First-principles data

Ca5MgGa4 in P4/mmm / r²SCAN / shortest Ca–Ga distance 3.13 Å / shortest Ca–Mg distance 3.45 Å
intermetallic Mo3Rh4 in Immm / r²SCAN / distance between nearest rhodium atoms 2.68 Å / shortest Mo–Rh distance 2.69 Å
barium zinc germanide (BaZn2Ge2) in P4/nmm / r²SCAN / shortest Zn–Ge distance 2.58 Å / shortest Ba–Ge distance 3.42 Å
C11H21AuCl4N2 in Cmc2_1 / r²SCAN+rVV10 / shortest H–C distance 1.07 Å / shortest N–C distance 1.33 Å / shortest Au–Cl distance 2.30 Å
CuCd2As2O8 in P-1 / r²SCAN+U / shortest As–O distance 1.67 Å / shortest Cu–O distance 1.93 Å / shortest Cd–O distance 2.25 Å
La2Zn3 in Cmcm / r²SCAN / distance between nearest zinc atoms 2.64 Å / shortest La–Zn distance 3.17 Å
intermetallic Ca8IrAu2 in Cm / r²SCAN / shortest Ca–Au distance 2.90 Å / shortest Ca–Ir distance 2.93 Å
CaRhAs in P-62m / r²SCAN / shortest Rh–As distance 2.57 Å / shortest Ca–As distance 2.89 Å
intermetallic HfWMn2 in P4/mmm / r²SCAN / shortest W–Mn distance 2.58 Å / shortest Hf–Mn distance 2.71 Å
lithium manganese neptunium chloride (Li2MnNpCl8) in P2/m / r²SCAN+U+rVV10 / shortest Li–Cl distance 2.42 Å / shortest Mn–Cl distance 2.45 Å / shortest Np–Cl distance 2.58 Å
ZnInGaTeS3 in P1 / r²SCAN+rVV10 / shortest Ga–S distance 2.29 Å / shortest Zn–S distance 2.33 Å / shortest In–S distance 2.48 Å / shortest Ga–Te distance 2.59 Å
YZn2P2 in P-3m1 / r²SCAN / shortest Zn–P distance 2.42 Å / shortest Y–P distance 2.90 Å
Rb3Ag2NiCl9 in P-3m1 / r²SCAN+U+rVV10 / shortest Ni–Cl distance 2.39 Å / shortest Ag–Cl distance 2.52 Å / shortest Rb–Cl distance 3.50 Å
Ni6SnTeSe in I4mm / r²SCAN / shortest Ni–Se distance 2.32 Å / shortest Ni–Te distance 2.54 Å / distance between nearest nickel atoms 2.60 Å / shortest Ni–Sn distance 2.60 Å
AuCe4N4Br3 in Amm2 / r²SCAN / shortest Ce–N distance 2.26 Å / shortest Ce–Br distance 3.23 Å / shortest Ce–Au distance 3.25 Å
Pu3Cl3F5 in P-62m / r²SCAN+U / shortest Pu–F distance 2.38 Å / shortest Pu–Cl distance 2.77 Å